## SnCaSr, (110) thin film, approx. thickness 11 Å, Mg instead of the outermost Ca
DFT-HSE06 results
CBM depth below vacuum: 2.85 eV

## VZnO3(001) (space group P-1), 19.9-Å-thick slab
r2SCAN+rVV10 results
CBM depth below vacuum: 4.32 eV

## K3OBr(100) (space group P4/mbm), 10.9-Å-thick slab
DFT-r2SCAN results
CBM depth below vacuum: 0.64 eV

## GaIn3ScN5(11-20) (space group R3m), 6.9-Å-thick slab
r2SCAN+rVV10 results
CBM depth below vacuum: 3.95 eV

## Cd2STe (space group R3m), (11-20) surface, 4.4 Å film
WC results
CBM depth below vacuum: 3.47 eV

## NiRb2H4(100) (space group I4/mmm), 8.8-Å-thick slab
GAM results
CBM depth below vacuum: 2.13 eV

## Ba4SiCl4(110) (space group C2/m), 13.2-Å-thick slab
DFT-HSE06 results
CBM depth below vacuum: 1.82 eV

## GaInBP3(010) (space group Cm), 9.1-Å-thick slab
DFT-HSE06 results
CBM depth below vacuum: 4.05 eV

## Sn4TiS8Se2 (space group C2/m), 2D slab, 2-layer
TM results
CBM depth below vacuum: 5.75 eV

## BaTiO3 (space group C2/c), (001) surface, 11.9 Å film
DFT-r2SCAN results
CBM depth below vacuum: 1.36 eV
expt.: BaTiO3 (phase not stated): electron affinity = 3.82 eV (conduction band minimum relative to vacuum)

## K2GeF6 (space group Fm-3m), (110) surface, 5.8 Å film
DFT-PBEsol results
CBM depth below vacuum: 2.20 eV

## Na2FrSbS4(100) (space group I-42m), 7.3-Å-thick slab
HISS results
CBM depth below vacuum: 2.92 eV

## Lu2Ba3O6(101) (space group I4/mmm), 8.4-Å-thick slab
EV93 results
CBM depth below vacuum: 1.50 eV

## BeMgSe2(11-20) (space group P3m1), 9.7-Å-thick slab
DFT-PBEsol results
CBM depth below vacuum: 2.91 eV

## SnPbO3(11-20) (space group R-3), 10.9-Å-thick slab
DFT-HSE06 results
CBM depth below vacuum: 2.72 eV

## HfY2O5(001) (space group Cmcm), 10.8-Å-thick slab
DFT-PBEsol results
CBM depth below vacuum: 1.29 eV

## Ba4AsP(101) (space group P4/mmm), 8.8-Å-thick slab
DFT-r2SCAN results
CBM depth below vacuum: 1.76 eV

## Al2InNAs2(11-20) (space group P3m1), 9.6-Å-thick slab
DFT (LDA) results
CBM depth below vacuum: 4.89 eV

## ScKO2(11-20) (space group P63/mmc), 8.0-Å-thick slab
r2SCAN+D3(BJ) results
CBM depth below vacuum: 0.69 eV

## Sb2Te5, neutral tellurium-site vacancy (VTe) (3-fold site) in a sheet, 35-atom simulation cell
DFT-HSE06 results
remark: doubtful
CBM depth below vacuum: 4.23 eV

## Zr3S5Te, sheet
r2SCAN+D3(BJ) results
CBM depth below vacuum: 5.10 eV

## SrAl2As2 (space group P63/mmc), (11-20) surface, 8.0 Å film
DFT-r2SCAN results
CBM depth below vacuum: 3.14 eV

## Ge2BiSb3Te8 (space group Pm), 2D slab, 1L
optB88-vdW results
remark: doubtful
CBM depth below vacuum: 4.83 eV

## Bi2Sr2O2S3(010) (space group C2/m), 7.9-Å-thick slab
SCAN+rVV10 results
CBM depth below vacuum: 2.61 eV